DFT results

TASK gives interstitial H near the interface of Si3N4 on GaN(1-100) (0.8 Å into the amorphous Si3N4 from interface 2, bonded to 1 N at charge +1, bonded to 1 Ga + 1 Si at charge -1) (remark: one site in one model; shallow levels aren't counted) a stable charge with the Fermi level at the VBM of GaN of 1 e and a stable charge with the Fermi level at the CBM of GaN of -1 e. HISS predicts that N replacing O near the interface of SiO2 on the polar GaN surfaces (SiO2/GaN interface #2 (N-polar, (000-1)), 6.0 Å on the amorphous SiO2 side, bonded to 2 Si) (remark: one site in one model; shallow levels aren't counted; includes a wider rearrangement of the stack; a more oxidized form may be more stable) has a stable charge with the Fermi level at the VBM of GaN of 3 e and a stable charge with the Fermi level at the CBM of GaN of -1 e.